antiperovskite Li3SeH (+1% biaxial strain parallel to (111), zero out-of-plane strain) was studied in DFT (r2SCAN), where its energy relative to the unstrained cell equals 0.453 meV/atom and its mean in-plane stress, positive in tension equals 0.880 GPa.

Within DFT (r2SCAN), ordered InSb0.5As0.5 (P-4m2, no. 115) (-0.5% uniaxial strain parallel to [110]) is found to have an energy relative to the unstrained cell of 0.072 meV/atom and a uniaxial stress, positive in tension of -0.176 GPa.

An isolated sheet of OsReO6 (biaxially strained in plane by +3.2%) was studied in PET-OMat-S (machine-learned potential), where its energy relative to the unstrained cell equals 32.24 meV/atom and its mean in-plane stress, positive in tension equals 8.485 N/m.

In4GaSb2As3 (Cm, no. 8) ((100) biaxial strain, ε = +1%) was studied in MACE-MPA-0 (machine-learned potential), where its energy relative to the unstrained cell equals 1.660 meV/atom and its mean in-plane stress, positive in tension equals 0.855 GPa.

Within PET-MAD-S 1.6+D3(BJ) (machine-learned potential), ZrSnPtS6 (P3m1, no. 156) (+1% biaxial strain parallel to (0001), zero out-of-plane strain) is found to have an energy relative to the unstrained cell of 2.521 meV/atom and a mean in-plane stress, positive in tension of 1.874 GPa.

Within CHGNet 0.3.0 (machine-learned potential), Mo2GaC (P-6m2, no. 187) (shear strain of +2.25% between the [1-100] and [11-20] directions) is found to have an energy relative to the unstrained cell of 0.497 meV/atom and a shear stress of 0.590 GPa.

FrAgSnCl2F4 (C2, no. 5) ((001) biaxial strain, ε = +1.6%) was studied in r2SCAN+rVV10, where its energy relative to the unstrained cell equals 1.226 meV/atom and its mean in-plane stress, positive in tension equals 0.484 GPa.

Within DFT (PBEsol), Pb3CdSe4 (P4/mmm, no. 123) ((100) biaxial strain, ε = -1%) is found to have an energy relative to the unstrained cell of 1.697 meV/atom and a mean in-plane stress, positive in tension of -0.974 GPa.

Within PET-OMat-S (machine-learned potential), NiZrGeAs (P4/nmm) (+2.25% shear strain between [110] and [001]) is found to have an energy relative to the unstrained cell of 2.202 meV/atom and a shear stress of 1.938 GPa.

Within PET-OMat-S+D3(BJ) (machine-learned potential), Ba2ZnS3 (Pnma, no. 62) (+1.6% biaxial strain parallel to (001), zero out-of-plane strain) is found to have an energy relative to the unstrained cell of 4.288 meV/atom and a mean in-plane stress, positive in tension of 1.560 GPa.

Within BEEF-vdW, Ba2ZnSeO6 (Fm-3m) (+2.4% uniaxial strain along [001], other dimensions held) is found to have an energy relative to the unstrained cell of 2.338 meV/atom and a uniaxial stress, positive in tension of 2.595 GPa.

Within PET-OMAD-S (machine-learned potential), InAl4P4Sb (R3m) (+2% biaxial strain in the (0001) plane) is found to have an energy relative to the unstrained cell of 8.079 meV/atom and a mean in-plane stress, positive in tension of 2.726 GPa.

Within PET-OMat-S+D3(BJ) (machine-learned potential), CaS2C2O6F6 (R-3, no. 148) ((0001) biaxial strain, ε = -2.4%) is found to have an energy relative to the unstrained cell of 0.595 meV/atom and a mean in-plane stress, positive in tension of -0.347 GPa.

TiSHCl (R3m, no. 160) (+1.6% biaxial strain parallel to (0001), zero out-of-plane strain) was studied in CHGNet 0.3.0+D3(BJ) (machine-learned potential), where its energy relative to the unstrained cell equals 3.782 meV/atom and its mean in-plane stress, positive in tension equals 2.809 GPa.

B2 IrAl (Pm-3m) (+1% uniaxial strain along [110]) was studied in PET-MAD-S 1.6 (machine-learned potential), where its energy relative to the unstrained cell equals 1.333 meV/atom and its uniaxial stress, positive in tension equals 3.079 GPa.

Ag5PO4F2 (Amm2, no. 38) (+3% strain along the [100] axis, no transverse cell relaxation) was studied in SOGGA, where its energy relative to the unstrained cell equals 4.457 meV/atom and its uniaxial stress, positive in tension equals 3.888 GPa.

Within r2SCAN+D3(BJ), Sb2AsS2 (C2/m, no. 12) ((100) biaxial strain, ε = +1.5%) is found to have an energy relative to the unstrained cell of 2.653 meV/atom and a mean in-plane stress, positive in tension of 1.149 GPa.

Within GFN1-xTB (tight binding), ordered GaP0.6As0.4 (C2, no. 5) (-3% biaxial strain parallel to (010), zero out-of-plane strain) is found to have an energy relative to the unstrained cell of 19.80 meV/atom and a mean in-plane stress, positive in tension of -4.970 GPa.

ZrTi2VC4 (C2/m, no. 12) (-3.6% biaxial strain parallel to (001), zero out-of-plane strain) was studied in DFT (LDA), where its energy relative to the unstrained cell equals 62.98 meV/atom and its mean in-plane stress, positive in tension equals -30.05 GPa.

Cu4Hg2SnGeSe8 (Amm2, no. 38) (shear strain of +2.25% between the [010] and [100] directions) was studied in MACE-MPA-0 (machine-learned potential), where its energy relative to the unstrained cell equals 0.366 meV/atom and its shear stress equals 0.210 GPa.

γ-Ge3N4 (Fd-3m) (-1.6% biaxial strain in the (110) plane) was studied in PET-OMAD-S (machine-learned potential), where its energy relative to the unstrained cell equals 8.535 meV/atom and its mean in-plane stress, positive in tension equals -8.919 GPa.

Within DFT (r2SCAN), LaNiO3 (Imma, no. 74) ((001) biaxial strain, ε = -4.5%) (remark: doubtful) is found to have an energy relative to the unstrained cell of 49.90 meV/atom.

Within DFT (PBEsol), ilmenite-type calcium metastannate ((0001) biaxial strain, ε = -4.5%) (remark: doubtful: two programs disagree under PBEsol) is found to have an energy relative to the unstrained cell of 52.62 meV/atom.

Co2Pt2PdNi (P4mm, no. 99) ((001) biaxial strain, ε = -1.5%) was studied in EAM (force field), where its energy relative to the unstrained cell equals 2.979 meV/atom and its mean in-plane stress, positive in tension equals -2.549 GPa.